First-principles data

r2SCAN+rVV10 predicts that KNa3Al4Se6 (C2/m) has a K 3p electron count per atom (filled states) of 6.0, a DOS-weighted average of E − E_VBM over occupied K 3p states of -13.88 eV, an Al 3p electron count per atom (filled states) of 1.8, a Se 4p electron count per atom (filled states) of 4.9 and a DOS-weighted average of E − E_VBM over occupied Se 4p states of -2.74 eV.
r²SCAN gives Sc2ZrRh (P4/mmm) a net magnetization of 0.00 μ_B/atom.
r²SCAN predicts that Sc12Co5Te (Immm) has a net spin moment with SOC of 0.82 μB per formula unit.
r2SCAN+U gives BiFeIrO6 (P-31c) an E_f of -1.11 eV atom⁻¹.
r²SCAN gives K2HfF6 (Fm-3m) a nearest-neighbour Hf–F distance of 1.99 Å and a nearest-neighbour K–F distance of 3.01 Å.
r²SCAN gives ScMgPtAg (F-43m) a R at λ = 450 nm of 42 %, a R at λ = 550 nm of 45 %, a R at λ = 633 nm of 53 % and a R at λ = 650 nm of 56 %.
r²SCAN predicts that Pa3UN7 (Cmcm) has an electron DOS mass m_de of 13 m_0, a N_C (300 K) of 1.2e+21 cm^-3, an energy offset of the second conduction band from the first of 0.00 eV, an effective hole mass of 1.8 m_0, a hole DOS effective mass of 2.7 m_0 and a N_v at 300 K of 1.1e+20 cm^-3.
r2SCAN+rVV10 gives TlAgTcCl6 (P-31c) a DOS-weighted average of E − E_VBM over occupied Tc 4d states of -3.35 eV, a Cl 3p electron count per atom (filled states) of 5.4 and a DOS-weighted average of E − E_VBM over occupied Cl 3p states of -2.86 eV.